1. Gd1 La15 O24 (space group C2): HSE06 high-frequency relative permittivity 3.73, refractive index (RI) 1.93, n_max − n_min 0.001, below-gap reflectance 0.101, α_e 83.0 Å³ per formula unit
2. C2H4AgN5O5 (space group Cc): r2SCAN+rVV10 and r2SCAN C46 1.0 GPa